Calculated properties

compound  space group  method  interband ε2 (3 eV)  interband ε2 (5 eV)
SrMgIn6  P4/mmm, no. 123  r²SCAN  9.9  2.8
La3Ni2Cu2Si4  Immm, no. 71  r²SCAN  12  8.6
SrCu9Si4  I4/mcm, no. 140  r²SCAN  14  6.3
AgGa  R-3m, no. 166  r²SCAN  11  3.0